DFT results

Formula & Method & Electron barrier from the first layer into the second [eV] & Hole barrier from the first layer into the second [eV] & Theoretical first layer's gap [eV] & Theoretical second layer's gap [eV] \\
\hline
Si0.40625Ge0.53125Sn0.0625/Ge0.96875Sn0.03125 heterostructure (substrate: Si0.0625Ge0.9375(001)) & HSE06 + spin-orbit coupling & 0.086 & -0.284 & 0.808 & 0.610 \\